DFT results

[RPBE + dilute-defect thermodynamics] Pd2Al3 [P-3m1], Pd vacancy (remark: the same calculation in r2SCAN missed its lab check on diffusion in compounds): Arrhenius formation energy at 300 °C at exact stoichiometry = 0.90 eV, E_f^eff (300 °C, 0.2 at.% excess Al) = 0.60 eV, E_f^eff (300 °C, 0.2 at.% excess Pd) = 1.40 eV
[harmonic transition-state theory on RPBE//rev-vdW-DF2] dissociation of adsorbed SiCl3N(CH3)2 into SiCl2N(CH3)2* and Cl* on Si-terminated CoSi2(111): log10(k_rev/s⁻¹) at 300 °C, per site at unit coverages = -3.7, common logarithm of the reaction probability per molecule striking the surface from the gas at 300 °C = -21.4